## Ru2ThP2 in Pnma
r2SCAN meta-GGA results
density: 9.35 g/cm³
energy above competing phases: 92 meV/atom
cohesive energy: 6.11 eV/atom
states at Fermi level: 0.50 per eV per atom

## In30MnSiAs32 in P-43m
r2SCAN+rVV10 results
density: 5.54 g/cm³
energy above competing phases: 13 meV/atom
cohesive energy: 3.24 eV/atom
states at Fermi level: 0.00 per eV per atom